Calculated properties

Crystal; Symmetry; Case; Functional; Remark; Result
PtCuAl3 (11-20); P3m1, trigonal; thickness t = 8.4 Å; DFT-PBEsol; -; density of states within about 0.2 eV of the Fermi level 0.288 states/eV per atom
SrPd2Si2 (100); I4/mmm, tetragonal; thickness t = 6.4 Å; DFT-PBEsol; -; density of states within about 0.2 eV of the Fermi level 0.510 states/eV per atom
VCr; Cmmm; (010) surface, 8.3 Å film; mBEEF; doubtful: the cell isn't fully relaxed; density of states within about 0.2 eV of the Fermi level 0.891 states/eV per atom
Ti4TaRu3Cu2 (11-20); R3m, rhombohedral; thickness t = 8.7 Å; r2SCAN+rVV10; -; density of states within about 0.2 eV of the Fermi level 0.823 states/eV per atom
Sc2ZrO; P63/mmc; -; r2SCAN+D3(BJ); -; density of states within about 0.2 eV of the Fermi level 0.762 states/eV per atom
PtCu3; P63/mmc; -; DFT-PBEsol; -; density of states within about 0.2 eV of the Fermi level 0.369 states/eV per atom
Fe4Pd5 (110); I4/mmm, tetragonal; thickness t = 11.3 Å; DFT-PBEsol; -; "density of states within about 0.2 eV of the Fermi level 0.983 states/eV per atom; spin polarisation near the Fermi level -68.70 %; largest spin moment on one atom 3.177 μB"
Ti4BiN2S (11-20); P-6m2, hexagonal; thickness t = 8.0 Å; BEEF-vdW; -; density of states within about 0.2 eV of the Fermi level 0.692 states/eV per atom
NiAgAl3 (11-20); R3m, rhombohedral; thickness t = 4.2 Å; DFT-r2SCAN; doubtful: the cells may differ in a second way, such as a distortion that only some of them made, so their differences needn't come from the stated change; density of states within about 0.2 eV of the Fermi level 0.734 states/eV per atom
Y5Te; P4/mmm; (110) surface, 8.0 Å film; DFT-r2SCAN; -; density of states within about 0.2 eV of the Fermi level 1.335 states/eV per atom
Sc2PdCuAl4 (110); Amm2, orthorhombic; thickness t = 8.8 Å; DFT-r2SCAN; -; density of states within about 0.2 eV of the Fermi level 0.546 states/eV per atom
YNbN2; P63/mmc; (11-20) surface, 4.7 Å film; DFT-r2SCAN; -; density of states within about 0.2 eV of the Fermi level 0.427 states/eV per atom
Sr2Pt2In (100); C2/c, monoclinic; thickness t = 9.9 Å; AM05; -; density of states within about 0.2 eV of the Fermi level 0.511 states/eV per atom
Hf2NbVN4; Cm; (010) surface, 4.7 Å film; DFT-PBEsol; -; density of states within about 0.2 eV of the Fermi level 0.650 states/eV per atom
Zr2AuGe2 (100); P4/mbm, tetragonal; thickness t = 10.2 Å; DFT-HSE06; -; density of states within about 0.2 eV of the Fermi level 0.511 states/eV per atom
LaIr2GeSi; I4mm; (100) surface, 16.5 Å film; HISS; -; density of states within about 0.2 eV of the Fermi level 0.319 states/eV per atom